* Ta5Nb2Co6 (space group No. 166): MACE-MPA-0 (machine-learned potential) (remark: without LO-TO splitting) ω_max(Γ) 266 cm⁻¹
* Co3PdNi (space group No. 63), (001)-oriented surface, film 6.0 angstroms in thickness: DFT-PBEsol γ_surf 2.17 J m-2
* NbSn3S8, Zr substituting for Nb in a sheet, 1 in 4: PET-OMAD-S (machine-learned potential) energy of substitution -1.75 eV
* Sc3ZnGa2 (space group No. 164), Pb-on-Ga substitution (site 2 of 3), sublattice concentration 1/12: DFT-PBEsol energy of substitution 0.72 eV
* Pd3InSn2 (space group No. 63): DFT (r2SCAN) calculated VBM–CBM gap 0.00 eV
* AgCoF4 (space group No. 10), Ni-on-Co substitution, sublattice concentration 1/4: DFT-PBEsol energy of substitution 0.42 eV
* α-Cu3V2O8 (space group P-1), Te substituting for V, 1 in 4: DFT (r2SCAN) net spin magnetization integrated over the cell 5 μ_B, largest atomic spin magnetic moment 0.652 μ_B
* Mg3Y3AgCuZn (space group No. 174), neutral Zn self-interstitial, 27-atom supercell: hybrid DFT (HSE06) (remark: doubtful: a label or description may not fit the structure that was computed) electronic DOS in a window of about ±0.4 eV centered on the Fermi energy 0.579 states/eV per atom
* BeZnGe2As4 (space group I-4): DFT-PBEsol mean atomic volume 21.0 Å³ per atom
* WAlO4 (space group Cmmm), K substituting for W, 1 in 4: DFT (LDA) electronic DOS in a window of about ±0.4 eV centered on the Fermi energy 0.061 states/eV per atom
* Mg2Ga (space group No. 189), Ca-on-Mg substitution (13-fold site), sublattice concentration 1/18: DFT (r2SCAN) (remark: doubtful) electronic DOS in a window of about ±0.4 eV centered on the Fermi energy 0.297 states/eV per atom
* Sr2Au3Ga (space group No. 25), Zn-on-Ga substitution, sublattice concentration 1/4: DFT-PBEsol energy of substitution 0.31 eV
* SrCa3Zn2 (space group No. 99), (110)-oriented surface, film 5.3 angstroms in thickness: BLYP (remark: doubtful: it includes the strain energy of another functional's geometry) γ_surf 0.53 J m-2
* SrTaF7 (space group No. 11), (010)-oriented surface, film 10.8 angstroms in thickness: DFT (r2SCAN) calculated VBM–CBM gap 5.88 eV
* Sr2IrPdO6 (space group No. 2): vdW-DF-cx electronic DOS in a window of about ±0.4 eV centered on the Fermi energy 0.456 states/eV per atom, spin polarization near the Fermi level -11.45 %, largest atomic spin magnetic moment 1.097 μ_B
* HfNb2Ge, film, in (001) orientation,, thickness: approx. 8 Å, indexing: ordered cell, substitution: Ta for outermost Nb: HSE12s vacuum work function 4.42 eV